Computed values

| crystal | symmetry | case | theory | remark | result |
|---|---|---|---|---|---|
| Al3Sc | Pm-3m, #221 | vacancy-mediated Zn diffusion, substitutional on the Al site, paired with V_Al | PBEsol on r2SCAN geometries | not checked against measurements; activation energies built on it missed their lab check | migration barrier in all three dimensions 1.01 eV; highest saddle-point energy for solute jumps, relative to the most stable solute–vacancy pair 0.87 eV |
| Dy2O3 | Ia-3 | interstitial C | r2SCAN | the spin is unsure; a lower state may be missing; this charge state isn't settled; 4f moments left out | m_loc(C), q = +1, PAW-sphere projection 0.34 Bohr magnetons; m_loc(C), q = 0, PAW-sphere projection 0.61 Bohr magnetons; m_loc(C), q = -1, PAW-sphere projection 0.30 Bohr magnetons |
| pair of neutral B and Na atoms in vacuum | - | lowest-energy state found, ratio of the interatomic potential to the unscreened nuclear repulsion | scalar-relativistic r2SCAN | not checked against measurements | V(r)/[Z₁Z₂e²/(4πε₀r)] at a separation of 0.05 Å 0.717; V(r)/[Z₁Z₂e²/(4πε₀r)] at a separation of 0.07 Å 0.643; V(r)/[Z₁Z₂e²/(4πε₀r)] at a separation of 0.1 Å 0.550; V(r)/[Z₁Z₂e²/(4πε₀r)] at a separation of 0.125 Å 0.484; V(r)/[Z₁Z₂e²/(4πε₀r)] at a separation of 0.15 Å 0.427; V(r)/[Z₁Z₂e²/(4πε₀r)] at a separation of 0.2 Å 0.339 |
| interstitial H near the pseudomorphic Al0.5Ga0.5N/GaN(0001) interface | - | 2.4 Å into the Al0.5Ga0.5N from interface 1, the Ga face, (0001), of GaN against Al0.5Ga0.5N, bonded to 1 N at charge +1, bonded to 2 Al + 1 Ga at charge -1, Fermi level at the VBM of GaN, against H2 molecules | HSE06 | one site in one model; its depth differs with its charge; not checked against measurements | defect formation energy in charge state +1 -0.68 eV |